DFT results

Co2NbS3 (P2_1/m, no. 11)
functional: r2SCAN+rVV10
logarithmic volume derivative of the magnetic moment: 0.39
bulk modulus of elasticity: 34.6 GPa

Li2Co12P7 (P-6, no. 174)
functional: r2SCAN
logarithmic volume derivative of the magnetic moment: 5.46
bulk modulus of elasticity: 191 GPa

NbFe4Co (F-43m, no. 216)
functional: r2SCAN
logarithmic volume derivative of the magnetic moment: 1.25
bulk modulus of elasticity: 165 GPa

Ba4LaPd3O12 (C2/m, no. 12)
functional: r2SCAN
logarithmic volume derivative of the magnetic moment: 0.15
bulk modulus of elasticity: 100 GPa

V6Ge2B (P-62m, no. 189)
functional: r2SCAN
logarithmic volume derivative of the magnetic moment: 37.2
bulk modulus of elasticity: 167 GPa

MnRuZn2 (I4/mmm, no. 139)
functional: r2SCAN
logarithmic volume derivative of the magnetic moment: 0.55
bulk modulus of elasticity: 148 GPa

Ni5Sb(PO4)6 (R3, no. 146)
functional: r2SCAN+U
logarithmic volume derivative of the magnetic moment: 0.24
bulk modulus of elasticity: 106 GPa

Nb6MnRh (Pm-3, no. 200)
functional: r2SCAN
logarithmic volume derivative of the magnetic moment: 1.17
bulk modulus of elasticity: 182 GPa